Computed values

* beta-Ga2O3 (space group C2/m), (100)-oriented surface, 17.7 Å film: LDA VBM depth below vacuum 7.30 eV
* Na3In2CoO6 (space group C2/m), (010)-oriented surface, 14.1 Å film: HSE06 VBM depth below vacuum 5.63 eV